Simulation summary

Task: estimate the PBEsol result for cubic Cl6CsFrTe (space group F-43m, No. 216).
Answer: ΔH_f -1.37 eV atom⁻¹

Q: What does MACE-MPA-0 (machine-learned potential) give for monoclinic Pb6SSe3Te2 (space group C2/m, No. 12)?
A: The ΔH_f is -0.51 eV atom⁻¹.

Q: What does MACE-MPA-0 (machine-learned potential) give for monoclinic Ge2Ni2PdPt (space group P21/m, No. 11)?
A: The ΔH_f is -0.42 eV atom⁻¹.

Task: estimate the LDA result for orthorhombic BC3Mo4Ta2 (space group Amm2, No. 38) (remark: doubtful: it includes the strain energy of another functional's geometry).
Answer: ΔH_f 0.00 eV atom⁻¹

Task: estimate the PBEsol result for tetragonal BLaPt3 (space group P4mm, No. 99).
Answer: ΔH_f -0.89 eV atom⁻¹

Task: estimate the HSE06 result for trigonal In6PtSr2 (space group P-3m1, No. 164) (remark: doubtful: it includes the strain energy of another functional's geometry).
Answer: ΔH_f -0.48 eV atom⁻¹

Q: What does optPBE-vdW give for tetragonal BaPdSr3 (space group I4mm, No. 107) (remark: doubtful: it includes the strain energy of another functional's geometry)?
A: The ΔH_f is -0.32 eV atom⁻¹.

Task: estimate the MACE-MPA-0+D3(BJ) (machine-learned potential) result for monoclinic AgAuN2O6 (space group P2, No. 3).
Answer: ΔH_f -0.29 eV atom⁻¹

Task: estimate the OFR2 result for tetragonal Ag4As2Ba (space group P42/mnm, No. 136) (remark: doubtful: it includes the strain energy of another functional's geometry).
Answer: ΔH_f -0.38 eV atom⁻¹

Task: estimate the r2SCAN result for tetragonal AuGaZr4 (space group P4/mcc, No. 124).
Answer: ΔH_f -0.46 eV atom⁻¹

Task: estimate the PBEsol+D3(BJ) result for triclinic NaO5PTe (space group P-1, No. 2) (remark: doubtful: it includes the strain energy of another functional's geometry).
Answer: ΔH_f -1.89 eV atom⁻¹

Q: What does r²SCAN+SOC give for hexagonal AsC2Hf4S (space group P-6m2, No. 187) (remark: doubtful: it includes the strain energy of another functional's geometry)?
A: The ΔH_f is -1.33 eV atom⁻¹.

Q: What does PBEsol give for BaSr2TiAl2O9 (space group P-3m1)?
A: The ΔH_f is -2.90 eV atom⁻¹.

Task: estimate the r²SCAN+rVV10 result for a 2D slab of tetragonal TeZr (space group P4/nmm, No. 129) (1-layer).
Answer: ΔH_f -0.91 eV atom⁻¹

Task: estimate the HSE06 result for orthorhombic Mg2O7Zn5 (space group Immm, No. 71) (remark: doubtful: it includes the strain energy of another functional's geometry).
Answer: ΔH_f -1.83 eV atom⁻¹

Q: What does LDA give for SrAgP (space group P63/mmc) (remark: doubtful: it includes the strain energy of another functional's geometry)?
A: The ΔH_f is -0.85 eV atom⁻¹.

Task: estimate the HSE06 result for orthorhombic AsPSr2Zn (space group Cmc21, No. 36) (remark: doubtful: it includes the strain energy of another functional's geometry).
Answer: ΔH_f -1.07 eV atom⁻¹

Q: What does RPA@r²SCAN give for orthorhombic AgAlCu3Ti (space group Amm2, No. 38)?
A: The ΔH_f is -0.11 eV atom⁻¹.

Task: estimate the HSE06+D3(BJ) result for monoclinic S4Sn2Te2Ti (space group Cm, No. 8).
Answer: ΔH_f -0.66 eV atom⁻¹

Q: What does r²SCAN+SOC give for monoclinic C6Mo2Ti3W (space group C2/m, No. 12) (remark: doubtful: it includes the strain energy of another functional's geometry)?
A: The ΔH_f is -0.57 eV atom⁻¹.

Q: What does r2SCAN give for tetragonal As2BaCrCu (space group I-4m2, No. 119) (remark: doubtful: it includes the strain energy of another functional's geometry)?
A: The ΔH_f is -0.70 eV atom⁻¹.

Q: What does PBEsol give for monoclinic Al4Co3Cu (space group P2/m, No. 10)?
A: The ΔH_f is -0.41 eV atom⁻¹.

Task: estimate the vdW-DF3-opt1 result for tetragonal Mo2Si10TaW2 (space group I4/mmm, No. 139) (remark: doubtful: it includes the strain energy of another functional's geometry).
Answer: ΔH_f -0.41 eV atom⁻¹

Q: What does r²SCAN+D3(BJ)-ATM+SOC give for tetragonal HfNb5Ta4 (space group P4/mmm, No. 123) (remark: doubtful: it includes the strain energy of another functional's geometry)?
A: The ΔH_f is 0.04 eV atom⁻¹.